Simulation summary

[HSE06 on r2SCAN geometries] amorphous indium zinc oxide with an atomic In:Zn ratio of 2:1, O atom (bonded to 2 In and 1 Zn; to 2 In and 2 Zn without the defect; 3.45 Å from the defect) at interstitial H (charge -1; as a hydroxyl; nearest metals Zn at 2.3 Å, In at 2.5 Å, In at 2.7 Å, In at 2.8 Å and In at 2.9 Å) (remark: such values missed their lab check; a learned potential made the glass; it may ionize in a larger cell; metals trap two of the electrons, and in HSE06 such forms are almost never as stable as charge +1): quadrupole coupling C_Q of ¹⁷O = 5.36 MHz
[PBEsol on r2SCAN geometries] dimerized Si0.5Ge0.5(100) (2×1) precovered with one H per dimer atom and loaded with an additional 2.4 HCl per nm², recoil ejection of H from the surface, kick along the outward normal to the H atom, which has 1 H-Ge bond to the surface and lies 1.84 Å below the highest atom, 1.22 nm² cell at 0 K (remark: not checked against measurements): frozen-atom removal energy (to take neutral H far away with every atom frozen) = 3.17 eV